Calculations on B3N2P (Imm2) with DFT (PBEsol) yield a mean electron effective mass of 0.29 electron masses. With DFT-LDA, we obtain for CsScCdCl6 (P312) a mean electron effective mass of 1.46 electron masses. With DFT (PBEsol), we obtain for Ba2PI (R3m) a mean electron effective mass of 0.57 electron masses. Calculations on MgZnO2 (R3m) (+1% biaxial strain in the (0001) plane) with WC yield a mean electron effective mass of 0.24 electron masses. With GLLB-SC, we obtain for CdZn2S3 (P3m1) a mean electron effective mass of 0.19 electron masses. With DFT-LDA, we obtain for Cs6OTe2 (Fm-3m) a mean electron effective mass of 0.31 electron masses. With hybrid DFT (HSE06), we obtain for Sr6SeTe5 (C2/m) (remark: doubtful) a mean electron effective mass of 0.35 electron masses. With DFT (PBEsol), we obtain for ZnHgSSe (Cc) (remark: doubtful: the gap is so narrow that the bands may be inverted) a mean electron effective mass of 0.03 electron masses. Calculations on Ge6SiO8 (F-43m) with optB86b-vdW+U yield a mean electron effective mass of 0.56 electron masses. Calculations on HfSn2SSe5 (P3m1) with PBEsol+SOC yield a mean electron effective mass of 0.39 electron masses. Calculations on K2CdGeS4 (I-4) with r2SCAN+SOC yield a mean electron effective mass of 0.38 electron masses. With hybrid DFT (HSE06), we obtain for Ga5AlN6 (Cmmm) a mean electron effective mass of 0.25 electron masses. Calculations on BiNbO4 (Cmc21) with MGGAC (remark: doubtful) yield a mean electron effective mass of 0.96 electron masses. With DFT (PBEsol), we obtain for Na2LiP (P63/mmc) a mean electron effective mass of 0.14 electron masses. With DFT (PBEsol), we obtain for LaGa3O6 (Pc) a mean electron effective mass of 0.26 electron masses. Calculations on Li2Na2SeTe (P4mm) with LAK yield a mean electron effective mass of 0.30 electron masses. Calculations on Li2ThBr6 (P-31m) with optB88-vdW (remark: doubtful) yield a mean electron effective mass of 8.57 electron masses. With DFT (r2SCAN), we obtain for ordered ScBr0.5Cl2.5 (P1) (remark: doubtful) a mean electron effective mass of 3.09 electron masses. With DFT (r2SCAN), we obtain for Ba3PCl3 (Pm-3m) a mean electron effective mass of 0.45 electron masses. With DFT (r2SCAN), we obtain for Li6AsO5I (F-43m) a mean electron effective mass of 0.53 electron masses. With DFT (PBEsol), we obtain for Cs2KLa3Se6 (C2/m) (remark: doubtful) a mean electron effective mass of 0.51 electron masses. Calculations on GaAl3P2Sb2 (R3m) with hybrid DFT (HSE06) yield a mean electron effective mass of 0.14 electron masses. Calculations on InGaSSe (Pm) with SCAN+rVV10 yield a mean electron effective mass of 0.16 electron masses. Calculations on BaWS4 (I41/amd) with DFT (r2SCAN) yield a mean electron effective mass of 0.65 electron masses.